First-principles data

Calculations on Co impurity in IrO2 in P4_2/mnm, No. 136 (Δμi ≤ 0 and vacancy E_f ≥ 0 as the only bounds on the rich limits, no limits from other compounds) with RPBE on r²SCAN geometries (remark: the same calculation in r2SCAN missed its lab check; this route is in doubt) yield an equilibrium activation energy Q for diffusion via Ir vacancies in the Ir-rich limit, measured from its lowest-energy site of 5.89 eV and an equilibrium activation energy for diffusion by the Ir vacancy mechanism, relative to its most stable site (O-rich limit) of 4.06 eV.